HSE06 predicts that a two-dimensional structure of Sn₂Se₃S (remark: doubtful: it includes the strain energy of another functional's geometry) has a mixing energy relative to isostructural SnS₂ and SnSe₂ sheets of 5.034 meV/atom.